Calculated properties

Ru(0001)-p(2×2)-O (θ = 1/4, hcp sites), surface Ru atom (bonded to 9 Ru, and to 2 C of the adsorbate; 1.1 Å below the adsorbate-free surface's top heavy atom; one of 2 alike) beside reacted PhSH (split into C6H5S (on O and Ru) and H (on Ru)), coverage 0.99 per nm²
functional: r2SCAN on r2SCAN+rVV10 geometries
remark: other products may be lower
ground-state q_Bader(Ru): 0.09 e
q_Bader(Ru) with the core hole (hole charge included): -0.21 e
spread of initial-state Ru 3d5/2 binding-energy shifts over like sites (maximum minus minimum): 0.19 eV